Computed values

| Compound | Space group | System | Functional | Elastic strain energy [meV/atom] | Average in-plane normal stress (+ tensile, − compressive) [GPa] |
|---|---|---|---|---|---|
| perovskite potassium tantalate | - | (110) biaxial strain, ε = -0.5% | r2SCAN-L | 1.055 | -2.086 |
| monoclinic Ag₈Cu intermetallic | C2/m, No. 12 | (100) biaxial strain, ε = +1.5% | EAM (force field) | 3.652 | 2.312 |